DFT results

crystal	space group	functional	remark	result
In5Al2AsSb6	R3m	PET-OMAD-S (machine-learned potential)	without LO-TO splitting	highest phonon wavenumber at q = 0 (without LO–TO splitting) 339 cm-1
InBr2I	P63/mmc, No. 194	MS2	doubtful: it includes the strain energy of another functional's geometry	ΔHf -0.40 eV per atom